Calculated properties

- Sn$_3$SiO$_8$ [Immm]: rigid-ion Morse (force field) lowest zone-centre optic mode frequency (negative when imaginary) 129.7 cm-1
- MoC$_2$ [P6$_3$/mmc], keeping the MoB$_2$ lattice: vdW-DF DOS within ~0.4 eV of E$_F$ 0.521 states/eV per atom
- Li$_4$NH [I4$_1$/a], (100) in-plane biaxial strain of +2%: DFT (r2SCAN) ε(0) 11
- K2TaNbO6 [P4mm], -2% biaxial strain in the (001) plane: vdW-DF-C09 (remark: doubtful) electron effective mass m* 0.38 m_e